With rev-vdW-DF2, we obtain for outward B diffusion at Ir(100) (boron at 1.7 atoms per nm², moving from its lowest energy minimum at depths of 2.15 to 4.3 Å to its lowest at depths up to 2.15 Å) (remark: not checked against measurements; the real surface reconstructs, unlike this one; the saddle leads to a state with a displaced host atom; not the effective barrier, as the route passes a lower minimum that would trap the atom) an energy of the saddle point relative to the starting site (without zero-point energy) of 1.84 eV.
With r²SCAN+rVV10 on rescaled rev-vdW-DF2 geometries, we obtain for inward chlorine diffusion at TaSi$_{2}$(10$\bar{1}$2) (Si-terminated) (1.0 Cl atoms/nm², from the lowest-energy site within 2.15 Å below the surface to the lowest-energy site at a depth of 2.15–4.3 Å) (remark: not checked against measurements; a host atom moved far off its site; metastable, as a structure with a displaced host atom lies over 1 eV lower; the saddle leads to a state with a displaced host atom; not the effective barrier, as the route passes a lower minimum that would trap the atom) an energy of the saddle point relative to the starting site (without zero-point energy) of 1.57 eV.
Calculations on near-surface N migration away from the bulk at stepped Mo(321) (N coverage 5.4 atoms/nm² (3 per cell), most weakly bound atom moving from its most stable subsurface site (depth ≤ 2.15 Å) to its most stable surface site, the rest staying adsorbed) with r²SCAN+rVV10 on rescaled rev-vdW-DF2 geometries (remark: not checked against measurements; a whole plane shifted sideways, so it may depend on the slab's size; the highest saddle may be that of a move along the surface; the saddle leads to a state with another adatom moved; not the effective barrier, as the route passes a lower minimum that would trap the atom) yield an energy of the saddle point relative to the starting site (without zero-point energy) of 0.70 eV.
With BEEF-vdW on rescaled rev-vdW-DF2 geometries, we obtain for migration of atomic oxygen into the Rh(211) stepped surface (most weakly bound atom of a 9.9 atoms/nm² O adlayer (7 per cell), the rest remaining adsorbed, from its most stable subsurface site within 2.15 Å of the surface to its most stable site at a depth of 2.15–4.3 Å) (remark: not checked against measurements; metastable, as a structure with another adatom moved lies lower; a whole plane shifted sideways, so it may depend on the slab's size; a lower route may have been missed; not the effective barrier, as the route passes a lower minimum that would trap the atom) an energy of the saddle point relative to the starting site (without zero-point energy) of 1.94 eV.
Calculations on the outward H diffusion step at the CoSi(100) surface terminated by Co and Si (hydrogen at 1.3 atoms per nm², moving from its lowest energy minimum at depths of 2.15 to 4.3 Å to its lowest at depths up to 2.15 Å) with r²SCAN+rVV10 on rescaled rev-vdW-DF2 geometries (remark: not checked against measurements; the slab may have a lower magnetic state; not the effective barrier, as the route passes a lower minimum that would trap the atom) yield an energy of the saddle point relative to the starting site (without zero-point energy) of 0.35 eV.
With rev-vdW-DF2, we obtain for inward diffusion of H at the TiN(100) surface (the most weakly bound atom of an adsorbed layer of 9.8 H atoms/nm² (7 per cell), with the others left on the surface, from its most stable site up to 2.15 Å deep to that 2.15 to 4.3 Å deep) (remark: not checked against measurements; metastable, as a structure with two adatoms bonded lies lower; not the effective barrier, as the route passes a lower minimum that would trap the atom) an energy of the saddle point relative to the starting site (without zero-point energy) of 1.45 eV.
With rev-vdW-DF2, we obtain for the outward F diffusion step at the CoAl(110) surface terminated by Al and Co (F overlayer of areal density 4.4 nm⁻² (3 atoms per cell), most weakly held atom rising from its optimal site 2.15 to 4.3 Å beneath the surface to its optimal site no more than 2.15 Å beneath it, remainder left adsorbed) (remark: not checked against measurements; metastable, as a structure with a displaced host atom lies over 1 eV lower; a lower route may have been missed; the saddle leads to a state with a displaced host atom; not the effective barrier, as the route passes a lower minimum that would trap the atom) an energy of the saddle point relative to the starting site (without zero-point energy) of -0.01 eV.
Calculations on outward diffusion of O at the Al-terminated Al3Ti(110) surface (the most weakly bound atom of an adsorbed layer of 5.7 O atoms/nm² (4 per cell), with the others left on the surface, from its most stable site up to 2.15 Å deep to that on the surface) with RPBE on rescaled rev-vdW-DF2 geometries (remark: not checked against measurements; a lower minimum on the inner side makes the barrier from there higher; the highest saddle may be that of a move along the surface; the saddle leads to a state with another adatom moved; not the effective barrier, as the route passes a lower minimum that would trap the atom) yield an energy of the saddle point relative to the starting site (without zero-point energy) of 0.26 eV.
With rev-vdW-DF2, we obtain for the outward S diffusion step at the NiSi(111) surface terminated by Ni and Si (lattice parameters b < a < c, 1.3 S atoms per nm², most stable site 2.15–4.3 Å deep → most stable site 0–2.15 Å deep) (remark: not checked against measurements; a host atom moved far off its site; metastable, as a structure with a displaced host atom lies over 1 eV lower; the saddle leads to a state with a displaced host atom; not the effective barrier, as the route passes a lower minimum that would trap the atom) an energy of the saddle point relative to the starting site (without zero-point energy) of 0.01 eV.
Calculations on N migration toward the interior of RhAl at its Al/Rh-terminated (110) facet (1.3 N atoms/nm², from the lowest-energy site within 2.15 Å below the surface to the lowest-energy site at a depth of 2.15–4.3 Å) with r²SCAN+rVV10 on rescaled rev-vdW-DF2 geometries (remark: not checked against measurements; not the effective barrier, as the route passes a lower minimum that would trap the atom) yield an energy of the saddle point relative to the starting site (without zero-point energy) of 1.33 eV.
With r²SCAN+rVV10 on rescaled rev-vdW-DF2 geometries, we obtain for outdiffusion of oxygen at the ZrSi$_{2}$(021) surface with Si termination (axes c < a < b, 1.6 O atoms/nm², from its most stable site 2.58 to 5.16 Å deep to that up to 2.58 Å deep) (remark: not checked against measurements; not the effective barrier, as the route passes a lower minimum that would trap the atom) an energy of the saddle point relative to the starting site (without zero-point energy) of 0.75 eV.
With RPBE on rescaled rev-vdW-DF2 geometries, we obtain for subsurface S migration toward the Si-terminated (112) surface of tetragonal-phase MoSi$_{2}$ (sulfur at 1.2 atoms per nm², moving from its lowest energy minimum at depths of 2.15 to 4.3 Å to its lowest at depths up to 2.15 Å) (remark: not checked against measurements; metastable, as a structure with a displaced host atom lies over 1 eV lower; the saddle leads to a state with a displaced host atom; not the effective barrier, as the route passes a lower minimum that would trap the atom) an energy of the saddle point relative to the starting site (without zero-point energy) of 0.93 eV.
With BEEF-vdW on rescaled rev-vdW-DF2 geometries, we obtain for P out-diffusion at the Ni-terminated δ-Ni$_{2}$Si(100) surface (b < a < c setting, P coverage 1.9 nm⁻², lowest-energy site ≤ 2.15 Å deep → lowest-energy surface site) (remark: not checked against measurements; a host atom moved far off its site; the highest saddle may be that of a move along the surface; the saddle leads to a state with a displaced host atom; not the effective barrier, as the route passes a lower minimum that would trap the atom) an energy of the saddle point relative to the starting site (without zero-point energy) of 0.49 eV.
With rev-vdW-DF2, we obtain for inward diffusion of Si at the Al-terminated (110) surface of the γ phase of TiAl (indices of the four-atom cell, 1.5 Si atoms/nm², from its most stable site up to 2.15 Å deep to that 2.15 to 5 Å deep) (remark: not checked against measurements; a whole plane shifted sideways, so it may depend on the slab's size; metastable, as a structure with a displaced host atom lies over 1 eV lower; the saddle leads to a state with a displaced host atom; not the effective barrier, as the route passes a lower minimum that would trap the atom) an energy of the saddle point relative to the starting site (without zero-point energy) of 1.06 eV.
Calculations on inward diffusion of Si at the Pd(111) surface (1.7 Si atoms/nm², from its most stable site on the surface to that 2.15 to 4.3 Å deep) with BEEF-vdW on rescaled rev-vdW-DF2 geometries (remark: not checked against measurements; the saddle leads to a state with a displaced host atom; not the effective barrier, as the route passes a lower minimum that would trap the atom) yield an energy of the saddle point relative to the starting site (without zero-point energy) of 0.46 eV.
With r²SCAN+rVV10 on rescaled rev-vdW-DF2 geometries, we obtain for O migration toward the interior of IrAl at its Al/Ir-terminated (110) facet (most weakly bound atom of a 9.8 atoms/nm² O adlayer (5 per cell), the rest remaining adsorbed, from its most stable subsurface site within 2.15 Å of the surface to its most stable site at a depth of 2.15–4.3 Å) (remark: not checked against measurements; the saddle leads to a state with a displaced host atom; not the effective barrier, as the route passes a lower minimum that would trap the atom) an energy of the saddle point relative to the starting site (without zero-point energy) of 2.63 eV.
With r²SCAN+rVV10 on rescaled rev-vdW-DF2 geometries, we obtain for outdiffusion of oxygen at the RuAl(100) surface with Al termination (O coverage 9.8 atoms/nm² (7 per cell), most weakly bound atom moving from its most stable subsurface site (depth ≤ 2.15 Å) to its most stable surface site, the rest staying adsorbed) (remark: not checked against measurements; the layer reconstructs the surface, and other reconstructions may be lower; metastable, as a structure with a displaced host atom lies lower; a whole plane shifted sideways, so it may depend on the slab's size; a lower minimum on the inner side makes the barrier from there higher; the saddle leads to a state with another adatom moved; not the effective barrier, as the route passes a lower minimum that would trap the atom) an energy of the saddle point relative to the starting site (without zero-point energy) of 0.13 eV.
Calculations on inward diffusion of O at the Al-terminated NiAl(100) surface (the most weakly bound atom of an adsorbed layer of 10.6 O atoms/nm² (7 per cell), with the others left on the surface, from its most stable site up to 2.15 Å deep to that 2.15 to 4.3 Å deep) with BEEF-vdW on rescaled rev-vdW-DF2 geometries (remark: not checked against measurements; the layer reconstructs the surface, and other reconstructions may be lower; a whole plane shifted sideways, so it may depend on the slab's size; metastable, as a structure with a displaced host atom lies lower; the saddle leads to a state with a displaced host atom; not the effective barrier, as the route passes a lower minimum that would trap the atom) yield an energy of the saddle point relative to the starting site (without zero-point energy) of 1.71 eV.
Calculations on F out-diffusion at the N-terminated ε-TaN(10$\bar{1}$1) surface (F coverage 4.8 atoms/nm² (4 per cell), most weakly bound atom moving from its most stable subsurface site (depth ≤ 2.15 Å) to its most stable surface site, the rest staying adsorbed) with BEEF-vdW on rescaled rev-vdW-DF2 geometries (remark: not checked against measurements; metastable, as a structure with a displaced host atom lies lower; the saddle leads to a state with a displaced host atom; not the effective barrier, as the route passes a lower minimum that would trap the atom) yield an energy of the saddle point relative to the starting site (without zero-point energy) of 0.39 eV.